HSE06 gives the Moᵢ defect in alpha-alumina (R3̄c, rhombohedral) (remark: a lower state may be missing; the carriers may be the host's own; a charge may not be stable; this method missed its lab check) a highest thermodynamically stable charge state of 6 e.
PBEsol ΔSCF on r2SCAN+rVV10 geometries gives a W atom (in Cl5W; bonded to 5 Cl, and to 3 Rh of the surface) of reacted WCl6 (split into Cl5W (on Rh) and Cl (on Rh)) on adsorbate-free Rh (111) facet (coverage 1.01 per nm²) (remark: its lab check passed, but had no case like this; its calibration, in a metal, may not carry over; other products may be lower; less sure for a transition metal in a compound) a W 4f7/2 core-level binding energy (CLBE, Fermi-level reference, aligned to one measured peak) of 32.33 eV.
transition-state theory on CCSD(T)//PBE0-D3(BJ) gives the gas-phase reaction SiF3(NEtMe) → SiF3(NHMe) + C2H4 (remark: not checked against measurements) a log10 k_uni (s⁻¹) in the high-pressure limit at 200 °C of -21.4, a log10 k_uni (s⁻¹) in the high-pressure limit at 300 °C of -15.3 and a log10 k_uni (s⁻¹) in the high-pressure limit at 400 °C of -10.9.
PBE0-D3(BJ) predicts that the gas-phase reaction Ti(tBu)(OMe)3 → Ti(OMe)3 + tBu has a bond dissociation enthalpy at 298 K of 189.7 kJ mol⁻¹ and a reaction entropy at a temperature of 298 K and a pressure of 1 bar of 230 J/(mol K).
ωB97X-D3(BJ) gives gaseous YCl3(C2H4)⁺ (doublet, in loosely held pieces, cation of: trichloro(ethylene)yttrium) (remark: DFT may falsely share the charge between the ion's pieces) a shortest yttrium–chlorine distance of 2.386 Å and a shortest yttrium–carbon distance of 3.779 Å.
LC-ωPBE-D3(BJ)/SMD//B3LYP-D4 gives the aqueous cleavage of the Hf-O bond of Hf(OH)3-OZr(OH)3 (a cluster model of doped or mixed HfO2) by HF with H3O⁺ (3 further explicit waters, etchant at 1 mol/L, its parts already together, a path on which the metal first binds the new group) (remark: this method missed its lab check; the change with temperature is unreliable; another path, with a much lower barrier, may be taken instead; the metal has fewer neighbors than in many solids, so may react far more easily than its film; the metal may hold too few waters; ωB97M-V's barriers on metals are below measured ones; forms with a further bridge, which can be much lower, were left out) a log10(k_Eyring/s⁻¹) per bond at 80 °C with 1 mol/L pre-associated etchant of 1.9.
r2SCAN+SOC + Boltzmann transport with a constant relaxation time predicts that LiZrSe₂ (P3̄m1, trigonal) (r2SCAN structure) (remark: the same calculation in r2SCAN missed its lab check on Hall coefficients for a constant mean free path; the lattice has imaginary phonons at 295 K in one or more functionals; so anisotropic that a polycrystal's value can lie far from the mean) has an ordinary RH (B ∥ a, B → 0, 295 K) of -0.247 ×10⁻¹⁰ m³/C, an ordinary Hall coefficient R0 in the low-field limit (T = 295 K, H ∥ c, negative for electrons) of -2.71 ×10⁻¹⁰ m³/C and an orientationally averaged weak-field ordinary Hall coefficient at 295 K of -1.07 ×10⁻¹⁰ m³/C.
r2SCAN-D4//ωB97X-D3(BJ) gives dissociative electron attachment to gas-phase IrBr₄ yielding IrBr₃⁻ + Br (remark: not checked against measurements; a ground state's spin is unsure) a thermochemical reaction threshold ΔE(0 K) of -0.99 eV.
r2SCAN+rVV10 gives the reaction Si-O + HF → Si-F + H-O of one molecule with one Si-O bond in SiO₂ (amorphous, densified) (at one 1.65 Å bond picked for a low transition state, with the attacked Si bonded to 4 O, and the leaving O to 2 Si at an angle of 123° to the bond, with the molecule beside it, before it reacts) (remark: the glass is a bond-switching model) an attacked-Si Bader charge of 3.26 e, a Bader charge on the leaving O atom of -1.62 e, a Bader effective charge of the F atom originating from the molecule of -0.80 e and a Bader charge of the transferred hydrogen of 0.75 e.
HSE06 (partly with r2SCAN force constants) + T-matrix and Boltzmann transport gives the Mn_Si defect in zinc-blende GeSi (F4̄3m, cubic) (ordered model, neutral, 3 unpaired electrons, 1e20 defects/cm³) (remark: the same calculation in r2SCAN missed its lab check; leaves out scattering by the defect's spin or reorientation; rough, as its electronic state depends on the k-points; the real, disordered material conducts heat much less well) an average inverse relaxation time for phonon-defect scattering at 0.5 THz (mass term only) of 0.0013 ns⁻¹, an average inverse relaxation time for phonon-defect scattering at 1 THz (mass term only) of 0.023 ns⁻¹, an average inverse relaxation time for phonon-defect scattering at 1.5 THz (mass term only) of 0.14 ns⁻¹, an average inverse relaxation time for phonon-defect scattering at 2 THz (mass term only) of 0.67 ns⁻¹, an average inverse relaxation time for phonon-defect scattering at 3 THz (mass term only) of 8.2 ns⁻¹ and an average inverse relaxation time for phonon-defect scattering at 4 THz (mass term only) of 5.2 ns⁻¹.
PBE0-D3(BJ) predicts that gaseous Al(iPr-amd)(CH3)2 (iPr-amd: N,N'-diisopropylacetamidinate) has a distance from the Al center to the coordinated C atom of 1.964 Å, a distance from the Al center to the coordinated N atom of 1.94 Å, a Knizia IAO charge on the central Al atom of 1.12 e and a q_Bader of the central Al of 2.39 e.
ωB97M-V/SMD//B3LYP-D4 predicts that the aqueous cleavage of the Si-H bond of Si(BH3⁻)(SiH3)(OH)-H (a cluster model of silicon with boron) by HF (3 further explicit waters, etchant at 1 mol/L, associative path) (remark: this method missed its lab check; the change with temperature is unreliable) has a Gibbs free energy of activation ΔG‡ at 80 °C for the greatest climb from the reactants or any previously reached minimum of 119.2 kJ mol⁻¹ and a log₁₀(k_TST/s⁻¹) per bond (80 °C, [etchant] = 1 M) of -4.8.
scalar-relativistic MP2 predicts that an isolated pair of neutral He and V atoms (lowest electronic state found, relative to the separate atoms) (remark: not checked against measurements; less sure, as one determinant describes the pair poorly) has a two-body interaction energy at 0.07 Å separation of 5907.6 eV.
ωB97M-V/SMD//B3LYP-D4 predicts that Si(SiH₃)₃-Cl + H2O (aqueous Si-Cl cleavage assisted by NH₃, cluster model of halogen-etched Si) (3 further explicit waters, etchant at 1 mol/L, associative path) (remark: this method missed its lab check; in ωB97M-V/SMD it lies below a neighboring minimum, so is no barrier from that side) has a free energy of the second transition state (Si–Cl bond breaking and 2 hydrogen transfers) with respect to the isolated reactants at 25 °C of 17.3 kJ mol⁻¹.
B2GP-PLYP-D3(BJ)//ωB97X-D3(BJ) gives gaseous IrH2F2 (name: difluorodihydridoiridium) (remark: not checked against measurements) a vertical IE of 10.22 eV, an AIE (cation rearranges) of 9.57 eV, an E(neutral) − E(anion) with both at the neutral equilibrium geometry of 1.90 eV, an adiabatic EA of 2.36 eV and an anion VDE of 2.74 eV.
vdW-DF2 predicts that MeSH adsorbed on bare θ-TaN(0001), ending in Ta (coverage 1.12 per nm², intact) (remark: the same calculation in r2SCAN+rVV10 missed its lab check; the surface is metastable, as it has a lower form; at best metastable, as a reacted form is lower in r2SCAN+rVV10) has an adsorption energy E_ads (negative = exothermic) of -1.36 eV.
GGA-PBEsol predicts that C-doped SrTiO₃ perovskite (1 C replacing Ti per 4 f.u.) (stress-free, space group P1, pseudocubic axes a ≤ b ≤ c, single domain at 0 K and fixed strain) (remark: the same calculation in r2SCAN+rVV10 missed its lab check; the cell is polar, so this may be a frozen ferroelectric's response; omits the quantum motion that keeps real SrTiO3 non-polar) has a dielectric constant along c between fields of ±1 MV/cm of 79.1, an induced polarization at 1 MV/cm in the stiffer direction along the c axis of 6.70 μC cm⁻², an energy storage density at 1 MV/cm in the stiffer direction along the c axis of 2.94 J/cm³, a P_ind (1 MV/cm, c axis, softer polarity) of 7.13 μC cm⁻² and an energy storage density at 1 MV/cm in the softer direction along the c axis of 3.23 J/cm³.
GGA-PBEsol gives wurtzite-structure AlN containing 16.7 at.% magnesium and 16.7 at.% hafnium relative to total cations ((0001) film at -2% biaxial strain, one quasi-random Al32Mg8Hf8N48 cell, single domain) (remark: not checked against measurements) a stiffness tensor element c11 of 310 GPa, a stiffness tensor element c12 of 150 GPa, a stiffness tensor element c13 of 121 GPa, a stiffness tensor element c33 of 262 GPa and a stiffness tensor element c44 of 79 GPa.
RPBE on rescaled PBEsol geometries gives a kink in the step along [001] on the (110) surface of W (tungsten) (Im3̄m, cubic) (unreconstructed, from the vicinal (10 5 -1) surface with kinks 7.9 Å apart and terraces 6.7 Å wide) (remark: the same calculation in r2SCAN+rVV10 missed its lab check; negative in at least one functional, perhaps from numerical error or the kinks' interaction) a kink energy of -66 meV.
rev-vdW-DF2 gives Co(CO)₂ on Co(0001) a net Bader charge of the adsorbate of -0.66 e, an adsorption-induced work function change at a coverage of one adsorbate per 0.85 nm² of 0.18 eV and an ω_max of the adsorbate (harmonic) of 1775 cm-1.
rev-vdW-DF2 predicts that CHC* on Si-terminated PtSi(011) (axis setting b < a < c) (1.58 nm² cell) has a work function Φ at 0.6 nm⁻² of 4.83 eV, an average Bader charge per adsorbate at a coverage of 0.6 nm⁻² of -0.77 e, a work function Φ at 2.5 nm⁻² of 4.29 eV, an average Bader charge per adsorbate at a coverage of 2.5 nm⁻² of -0.77 e, a work function Φ at 5.1 nm⁻² of 3.76 eV and an average Bader charge per adsorbate at a coverage of 5.1 nm⁻² of -0.77 e.
HSE06 predicts that the Al_N substitutional defect in the TiN(001)/m-HfO₂(010)/TiN(001) heterostructure with 7.5 O/nm² in excess (in the electrode's outer plane at interface 1, at a site bonded to 5 Ti, 9.4×10¹³ per cm²) (remark: one site in one model; the defect moves or rebonds away from this site; includes another atom's leaving its site) has a net atomic charge of Al from Bader analysis of 2.53 e.
r²SCAN predicts that the Au_Si defect in 4H-silicon carbide (on the hexagonal site of Si, net spin 2 μB at charge -1 and 1 μB at charge -2) (remark: such energies were too low in their lab check) has a vertical emission energy for radiative capture of an electron by the defect in charge state -1 of 0.54 eV, a vertical excitation energy from the defect level to the CBM, initial charge state -2 of 1.03 eV, an Eem^vert (h⁺ capture, initial q = -2) of 1.57 eV and a Franck-Condon photoionization energy for hole release from charge -1 of 2.07 eV.
ωB97M(2)//PBE0-D3(BJ) predicts that the gas-phase reaction NbI5 + H2O → NbI4(OH) + HI (remark: not checked against measurements; the barrier from the reactants' complex may be much higher) has a HTS − ΣH(separated reactants) at 298 K, one step of 31.8 kJ mol⁻¹.
optB88-vdW//rev-vdW-DF2 gives cleavage of iodine from surface-bound Al(C₂H₅)I, with Al(C₂H₅) and I both staying adsorbed, on Al₃Ta(110) terminated by aluminum (remark: this method puts whole depositions too far uphill) a ΔrE for separately adsorbed species of 0.33 eV.
r2SCAN on HSE06 geometries gives C on O's site next to a vacancy of O in β-Ga2O3 (C2/m) (charge +1, spin 1/2, on the O site with 3 Ga at a mean 1.91 Å and the O site with 4 Ga at a mean 2.01 Å, about Cs symmetry, nucleus: O with 4 Ga at 1.87 to 2.18 Å, 2.83 Å from the atom with the most spin, mean of 2 alike) (remark: this charge is never the stable one) a net spin within the atom's Voronoi cell of 0.017 electrons.
r²SCAN predicts that Cu substituting for Ru at the coincidence interface of RuAl(110) with Si-terminated 3C-SiC(111) (one solute atom per 1.64 nm², matched at 13:20 surface cells, rotated by 16.1°, SiC strained by 0.8% and -1.3%) (remark: not checked against measurements; an idealized interface, with no sites tried inside the SiC; the host has moments that may be an artifact; includes a transfer of charge that parted faces wouldn't have) has a FS segregation energy on the SiC side of the fracture with respect to substitutional solute in bulk RuAl (negative favors segregation) of 1.03 eV.
rev-vdW-DF2//r2SCAN+rVV10 gives the etch step (*Ge)2(*GeCl)SiCl + Cl2(g) → (*Ge)2SiCl2 + *GeCl2 (Cl2 breaking the Si-Ge dimer bond; Ge in place of three of the site's Si neighbours) on Si(100)-(2×1), with one Cl on each dimer atom (1.18 nm² cell) (remark: not checked against measurements) a ΔE_ads before reaction (negative if bound) of -0.16 eV, an energy of the product relative to the separated reactants of -1.25 eV and a lowest reaction energy found among the sites, separated reactants to product of -1.33 eV.
LAK on r2SCAN geometries gives an O atom (bonded to 3 In and 1 Zn; 3.04 Å from the defect) at an O vacancy holding one H (charge +1; as H on metal; the missing O was bonded to 2 In, 1 Ga and 1 Zn; nearest metals Ga at 1.8 Å, In at 2.2 Å, In at 2.3 Å, Zn at 2.4 Å and In at 3.6 Å) in amorphous InGaZnO4 (cooled at 270 K/ps) (remark: such values missed their lab check; a learned potential made the glass) a ¹⁷O NMR quadrupolar coupling parameter C_Q of 3.28 MHz.
r2SCAN+rVV10//rev-vdW-DF2 gives H transfer from adsorbed CH₃CHCHC to the Ni/Si-terminated NiSi(010) surface (unit cell with b < a < c) to give CH₃CCHC* and H* (remark: the same calculation in rev-vdW-DF2 missed its lab check) an intrinsic activation energy of the surface step, from the adsorbed reactant of 1.33 eV.
r²SCAN predicts that a free-standing 0.43 nm thick (111) film of RuAl (ruthenium aluminide) (Pm3̄m, cubic) (5 atomic layers, both faces Al-terminated) (remark: not checked against measurements; magnetic here, unlike the bulk, perhaps spuriously) has an energy per atom relative to the bulk crystal at 0 K (excess atoms referenced to Al metal) of 0.790 eV/atom and a 0 K surface excess energy per nominal area with a metallic Al reservoir for off-stoichiometric atoms of 2.05 J m-2.
HISS + transition-state theory with a kT/h prefactor gives a dangling bond on a Si atom bound to one other Si and two O atoms in the vicinity of the SiO₂ interface on (110) Si₀.₇₅Ge₀.₂₅ pseudomorphic to Si (1.4 Å into the amorphous SiO2 from interface 1, total charge 0, reaction: Si-H → bare Si + H on a nearby anion) (remark: one path at one site in one model; the same calculation in HSE06 missed its lab check) a common logarithm of the forward rate coefficient in s⁻¹, with zero-point correction, at 125 °C of -33.4, a common logarithm of the forward rate coefficient in s⁻¹, with zero-point correction, at 400 °C of -14.3, a log10 k_−1 (k_−1 in s⁻¹, reverse step, ZPE-corrected) at 125 °C of 2.2 and a log10 k_−1 (k_−1 in s⁻¹, reverse step, ZPE-corrected) at 400 °C of 6.8.